Calculated properties

Holes in double perovskite TaAlCa2O6 was studied in HSE06 with spin–orbit coupling, where its thermopower S with 1e+18 carriers/cm³ at 300 K equals 776 μV K⁻¹, its thermopower S with 1e+19 carriers/cm³ at 300 K equals 577 μV K⁻¹, its thermopower S with 1e+20 carriers/cm³ at 300 K equals 380 μV K⁻¹ and its thermopower S with 1e+21 carriers/cm³ at 300 K equals 193 μV K⁻¹. Within HSE06 with spin–orbit coupling, conduction electrons in GaCd2AgSe4 (space group I-42m) is found to have a thermopower S with 1e+18 carriers/cm³ at 300 K of -225 μV K⁻¹, a thermopower S with 1e+19 carriers/cm³ at 300 K of -77 μV K⁻¹ and a thermopower S with 1e+20 carriers/cm³ at 300 K of -21 μV K⁻¹. Electrons in Ag2BO2F (space group Cmcm) was studied in r2SCAN with spin–orbit coupling, where its thermopower S with 1e+18 carriers/cm³ at 300 K equals -466 μV K⁻¹, its thermopower S with 1e+19 carriers/cm³ at 300 K equals -272 μV K⁻¹, its thermopower S with 1e+20 carriers/cm³ at 300 K equals -104 μV K⁻¹ and its thermopower S with 1e+21 carriers/cm³ at 300 K equals -25 μV K⁻¹. Holes in GeSb2Te4 (space group R3m) was studied in r2SCAN with spin–orbit coupling (remark: The undoped crystal's own electrons and holes change the coefficient by 10 μV/K or more up to 10¹⁹ per cm³ at 300 K, up to 10²⁰ at 600 K and up to 10²⁰ at 900 K, and the second set's often at heavier doping and lower temperature too. Those values hang on the overlap, and on giving electrons and holes the same relaxation time. r2SCAN can close a real gap. HSE06 gives these bands no gap), where its thermopower S with 1e+18 carriers/cm³ at 300 K equals 50 μV K⁻¹, its thermopower S with 1e+19 carriers/cm³ at 300 K equals 77 μV K⁻¹, its thermopower S with 1e+20 carriers/cm³ at 300 K equals 71 μV K⁻¹ and its thermopower S with 1e+21 carriers/cm³ at 300 K equals 20 μV K⁻¹. Conduction electrons in SrGeO4H2 (space group I-42d) was studied in HSE06 with spin–orbit coupling, where its thermopower S with 1e+18 carriers/cm³ at 300 K equals -383 μV K⁻¹, its thermopower S with 1e+19 carriers/cm³ at 300 K equals -194 μV K⁻¹ and its thermopower S with 1e+20 carriers/cm³ at 300 K equals -59 μV K⁻¹. Electrons in Bi3AsS6 (space group P21/m) was studied in r2SCAN with spin–orbit coupling (remark: The undoped crystal's own electrons and holes change the coefficient by 10 μV/K or more up to 10¹⁸ per cm³ at 600 K and up to 10¹⁹ at 900 K, and the second set's often at heavier doping and lower temperature too. Those values hang on the gap, and on giving electrons and holes the same relaxation time. r2SCAN usually makes a gap too narrow. HSE06 gives these bands a gap of 0.95 eV), where its thermopower S with 1e+18 carriers/cm³ at 300 K equals -425 μV K⁻¹, its thermopower S with 1e+19 carriers/cm³ at 300 K equals -234 μV K⁻¹, its thermopower S with 1e+20 carriers/cm³ at 300 K equals -89 μV K⁻¹ and its thermopower S with 1e+21 carriers/cm³ at 300 K equals -26 μV K⁻¹. Within HSE06 with spin–orbit coupling, holes in CuAlCOCl4 (space group P-1) (remark: The holes are so heavy that they may hop rather than move in bands, which the calculation assumes) is found to have a thermopower S with 1e+18 carriers/cm³ at 300 K of 761 μV K⁻¹, a thermopower S with 1e+19 carriers/cm³ at 300 K of 563 μV K⁻¹, a thermopower S with 1e+20 carriers/cm³ at 300 K of 364 μV K⁻¹ and a thermopower S with 1e+21 carriers/cm³ at 300 K of 161 μV K⁻¹. Holes in monoclinic BiBa2SbO6 was studied in r2SCAN with spin–orbit coupling, where its thermopower S with 1e+18 carriers/cm³ at 300 K equals 596 μV K⁻¹, its thermopower S with 1e+19 carriers/cm³ at 300 K equals 399 μV K⁻¹, its thermopower S with 1e+20 carriers/cm³ at 300 K equals 213 μV K⁻¹ and its thermopower S with 1e+21 carriers/cm³ at 300 K equals 71 μV K⁻¹. Holes in SrBAsO5 (space group P3121) was studied in HSE06 with spin–orbit coupling, where its thermopower S with 1e+18 carriers/cm³ at 300 K equals 691 μV K⁻¹, its thermopower S with 1e+19 carriers/cm³ at 300 K equals 492 μV K⁻¹, its thermopower S with 1e+20 carriers/cm³ at 300 K equals 294 μV K⁻¹ and its thermopower S with 1e+21 carriers/cm³ at 300 K equals 87 μV K⁻¹. Within HSE06 with spin–orbit coupling, conduction electrons in ZnSiO3 (space group Ibam) is found to have a thermopower S with 1e+18 carriers/cm³ at 300 K of -389 μV K⁻¹, a thermopower S with 1e+19 carriers/cm³ at 300 K of -200 μV K⁻¹ and a thermopower S with 1e+20 carriers/cm³ at 300 K of -62 μV K⁻¹. Holes in Mo2ZrO8 (space group C2/m) was studied in HSE06 with spin–orbit coupling, where its thermopower S with 1e+18 carriers/cm³ at 300 K equals 669 μV K⁻¹, its thermopower S with 1e+19 carriers/cm³ at 300 K equals 471 μV K⁻¹, its thermopower S with 1e+20 carriers/cm³ at 300 K equals 278 μV K⁻¹ and its thermopower S with 1e+21 carriers/cm³ at 300 K equals 115 μV K⁻¹. Conduction electrons in Al3ScC3 (space group P63/mmc) was studied in HSE06 with spin–orbit coupling, where its thermopower S with 1e+18 carriers/cm³ at 300 K equals -498 μV K⁻¹, its thermopower S with 1e+19 carriers/cm³ at 300 K equals -302 μV K⁻¹, its thermopower S with 1e+20 carriers/cm³ at 300 K equals -126 μV K⁻¹ and its thermopower S with 1e+21 carriers/cm³ at 300 K equals -37 μV K⁻¹. Within HSE06 with spin–orbit coupling, holes in GeSiS4 (space group I-4) is found to have a thermopower S with 1e+18 carriers/cm³ at 300 K of 672 μV K⁻¹, a thermopower S with 1e+19 carriers/cm³ at 300 K of 475 μV K⁻¹, a thermopower S with 1e+20 carriers/cm³ at 300 K of 285 μV K⁻¹ and a thermopower S with 1e+21 carriers/cm³ at 300 K of 136 μV K⁻¹. Conduction electrons in chalcopyrite MgSiP2 was studied in HSE06 with spin–orbit coupling, where its thermopower S with 1e+18 carriers/cm³ at 300 K equals -356 μV K⁻¹, its thermopower S with 1e+19 carriers/cm³ at 300 K equals -171 μV K⁻¹ and its thermopower S with 1e+20 carriers/cm³ at 300 K equals -49 μV K⁻¹. Holes in Ca4Bi2O (space group I4/mmm) was studied in r2SCAN with spin–orbit coupling (remark: The undoped crystal's own electrons and holes change the coefficient by 10 μV/K or more up to 10¹⁸ per cm³ at 900 K, and the second set's often at heavier doping and lower temperature too. Those values hang on the gap, and on giving electrons and holes the same relaxation time. r2SCAN usually makes a gap too narrow. HSE06 gives these bands a gap of 0.87 eV), where its thermopower S with 1e+18 carriers/cm³ at 300 K equals 376 μV K⁻¹, its thermopower S with 1e+19 carriers/cm³ at 300 K equals 194 μV K⁻¹ and its thermopower S with 1e+20 carriers/cm³ at 300 K equals 63 μV K⁻¹. Within HSE06 with spin–orbit coupling, electrons in K3HSe2O8 (space group C2/c) is found to have a thermopower S with 1e+18 carriers/cm³ at 300 K of -417 μV K⁻¹, a thermopower S with 1e+19 carriers/cm³ at 300 K of -225 μV K⁻¹ and a thermopower S with 1e+20 carriers/cm³ at 300 K of -75 μV K⁻¹. Electrons in Li3RhH4 (space group Cmcm) was studied in r2SCAN with spin–orbit coupling (remark: The undoped crystal's own electrons and holes change the coefficient by 10 μV/K or more up to 10¹⁹ per cm³ at 600 K and up to 10¹⁹ at 900 K, and the second set's often at heavier doping and lower temperature too. Those values hang on the gap, and on giving electrons and holes the same relaxation time. r2SCAN usually makes a gap too narrow. HSE06 gives these bands a gap of 1.00 eV), where its thermopower S with 1e+18 carriers/cm³ at 300 K equals -454 μV K⁻¹, its thermopower S with 1e+19 carriers/cm³ at 300 K equals -262 μV K⁻¹, its thermopower S with 1e+20 carriers/cm³ at 300 K equals -110 μV K⁻¹ and its thermopower S with 1e+21 carriers/cm³ at 300 K equals -44 μV K⁻¹. Conduction electrons in Nb4BaO11 (space group P6322) was studied in HSE06 with spin–orbit coupling, where its thermopower S with 1e+18 carriers/cm³ at 300 K equals -635 μV K⁻¹, its thermopower S with 1e+19 carriers/cm³ at 300 K equals -438 μV K⁻¹, its thermopower S with 1e+20 carriers/cm³ at 300 K equals -253 μV K⁻¹ and its thermopower S with 1e+21 carriers/cm³ at 300 K equals -117 μV K⁻¹. Conduction electrons in KSnSO4F (space group P-1) was studied in r2SCAN with spin–orbit coupling, where its thermopower S with 1e+18 carriers/cm³ at 300 K equals -585 μV K⁻¹, its thermopower S with 1e+19 carriers/cm³ at 300 K equals -389 μV K⁻¹, its thermopower S with 1e+20 carriers/cm³ at 300 K equals -210 μV K⁻¹ and its thermopower S with 1e+21 carriers/cm³ at 300 K equals -93 μV K⁻¹. Within r2SCAN with spin–orbit coupling, holes in GeS2O6 (space group P21/c) (remark: The holes are so heavy that they may hop rather than move in bands, which the calculation assumes) is found to have a thermopower S with 1e+18 carriers/cm³ at 300 K of 812 μV K⁻¹, a thermopower S with 1e+19 carriers/cm³ at 300 K of 613 μV K⁻¹, a thermopower S with 1e+20 carriers/cm³ at 300 K of 415 μV K⁻¹ and a thermopower S with 1e+21 carriers/cm³ at 300 K of 218 μV K⁻¹. Within r2SCAN with spin–orbit coupling, conduction electrons in PdMg2O4 (space group Imma) (remark: The undoped crystal's own electrons and holes change the coefficient by 10 μV/K or more up to 10¹⁸ per cm³ at 900 K, and the second set's often at heavier doping and lower temperature too. Those values hang on the gap, and on giving electrons and holes the same relaxation time. r2SCAN usually makes a gap too narrow. HSE06 gives these bands a gap of 2.47 eV) is found to have a thermopower S with 1e+18 carriers/cm³ at 300 K of -579 μV K⁻¹, a thermopower S with 1e+19 carriers/cm³ at 300 K of -382 μV K⁻¹, a thermopower S with 1e+20 carriers/cm³ at 300 K of -198 μV K⁻¹ and a thermopower S with 1e+21 carriers/cm³ at 300 K of -68 μV K⁻¹. Within r2SCAN with spin–orbit coupling, holes in BaPdP2O8 (space group C2/m) (remark: The undoped crystal's own electrons and holes change the coefficient by 10 μV/K or more up to 10¹⁸ per cm³ at 900 K, and the second set's often at heavier doping and lower temperature too. Those values hang on the gap, and on giving electrons and holes the same relaxation time. r2SCAN usually makes a gap too narrow. HSE06 gives these bands a gap of 2.62 eV) is found to have a thermopower S with 1e+18 carriers/cm³ at 300 K of 696 μV K⁻¹, a thermopower S with 1e+19 carriers/cm³ at 300 K of 498 μV K⁻¹, a thermopower S with 1e+20 carriers/cm³ at 300 K of 300 μV K⁻¹ and a thermopower S with 1e+21 carriers/cm³ at 300 K of 105 μV K⁻¹. Within r2SCAN with spin–orbit coupling, conduction electrons in beta-HfNBr is found to have a thermopower S with 1e+18 carriers/cm³ at 300 K of -593 μV K⁻¹, a thermopower S with 1e+19 carriers/cm³ at 300 K of -395 μV K⁻¹, a thermopower S with 1e+20 carriers/cm³ at 300 K of -197 μV K⁻¹ and a thermopower S with 1e+21 carriers/cm³ at 300 K of -37 μV K⁻¹. Conduction electrons in Ca4YO10B3 (space group Cm) was studied in r2SCAN with spin–orbit coupling, where its thermopower S with 1e+18 carriers/cm³ at 300 K equals -449 μV K⁻¹, its thermopower S with 1e+19 carriers/cm³ at 300 K equals -256 μV K⁻¹, its thermopower S with 1e+20 carriers/cm³ at 300 K equals -100 μV K⁻¹ and its thermopower S with 1e+21 carriers/cm³ at 300 K equals -33 μV K⁻¹. Electrons in Nd2HgO4 (space group C2/m) was studied in r2SCAN with spin–orbit coupling, where its thermopower S with 1e+18 carriers/cm³ at 300 K equals -533 μV K⁻¹, its thermopower S with 1e+19 carriers/cm³ at 300 K equals -336 μV K⁻¹, its thermopower S with 1e+20 carriers/cm³ at 300 K equals -155 μV K⁻¹ and its thermopower S with 1e+21 carriers/cm³ at 300 K equals -32 μV K⁻¹. Within HSE06 with spin–orbit coupling, electrons in GeS2 (space group P42/nmc) is found to have a thermopower S with 1e+18 carriers/cm³ at 300 K of -315 μV K⁻¹, a thermopower S with 1e+19 carriers/cm³ at 300 K of -138 μV K⁻¹ and a thermopower S with 1e+20 carriers/cm³ at 300 K of -47 μV K⁻¹. Holes in TiGeO3 (space group I4/m) was studied in r2SCAN+U with spin–orbit coupling, where its thermopower S with 1e+18 carriers/cm³ at 300 K equals 518 μV K⁻¹, its thermopower S with 1e+19 carriers/cm³ at 300 K equals 322 μV K⁻¹, its thermopower S with 1e+20 carriers/cm³ at 300 K equals 147 μV K⁻¹ and its thermopower S with 1e+21 carriers/cm³ at 300 K equals 72 μV K⁻¹. Within r2SCAN with spin–orbit coupling, conduction electrons in WYN3 (space group R3c) is found to have a thermopower S with 1e+18 carriers/cm³ at 300 K of -606 μV K⁻¹, a thermopower S with 1e+19 carriers/cm³ at 300 K of -408 μV K⁻¹, a thermopower S with 1e+20 carriers/cm³ at 300 K of -217 μV K⁻¹ and a thermopower S with 1e+21 carriers/cm³ at 300 K of -54 μV K⁻¹. Within r2SCAN with spin–orbit coupling, holes in SnSrSiO5 (space group C2/c) is found to have a thermopower S with 1e+18 carriers/cm³ at 300 K of 697 μV K⁻¹, a thermopower S with 1e+19 carriers/cm³ at 300 K of 498 μV K⁻¹, a thermopower S with 1e+20 carriers/cm³ at 300 K of 300 μV K⁻¹ and a thermopower S with 1e+21 carriers/cm³ at 300 K of 106 μV K⁻¹. Within r2SCAN with spin–orbit coupling, electrons in SrAg2GeS4 (space group I222) (remark: The undoped crystal's own electrons and holes change the coefficient by 10 μV/K or more up to 10¹⁸ per cm³ at 900 K, and the second set's often at heavier doping and lower temperature too. Those values hang on the gap, and on giving electrons and holes the same relaxation time. r2SCAN usually makes a gap too narrow. HSE06 gives these bands a gap of 1.41 eV) is found to have a thermopower S with 1e+18 carriers/cm³ at 300 K of -333 μV K⁻¹, a thermopower S with 1e+19 carriers/cm³ at 300 K of -154 μV K⁻¹ and a thermopower S with 1e+20 carriers/cm³ at 300 K of -66 μV K⁻¹. Holes in Ag2Te2O7 (space group Imma) was studied in HSE06 with spin–orbit coupling (remark: The holes are so heavy that they may hop rather than move in bands, which the calculation assumes), where its thermopower S with 1e+18 carriers/cm³ at 300 K equals 742 μV K⁻¹, its thermopower S with 1e+19 carriers/cm³ at 300 K equals 544 μV K⁻¹, its thermopower S with 1e+20 carriers/cm³ at 300 K equals 346 μV K⁻¹ and its thermopower S with 1e+21 carriers/cm³ at 300 K equals 152 μV K⁻¹. Within HSE06 with spin–orbit coupling, conduction electrons in Bi2Ca2Se5 (space group P-3m1) is found to have a thermopower S with 1e+18 carriers/cm³ at 300 K of -333 μV K⁻¹, a thermopower S with 1e+19 carriers/cm³ at 300 K of -156 μV K⁻¹ and a thermopower S with 1e+20 carriers/cm³ at 300 K of -56 μV K⁻¹.